crystal  space group  case  method  remark  result
beta-aluminum hydride  -  neutral H vacancy defect (Vac(H)), 64 atoms/cell  PBE  doubtful  net spin moment of the cell 1 μB
orthorhombic ordered W0.5Mo0.5O3  No. 38  -  PBE  -  calculated band gap 0.2 eV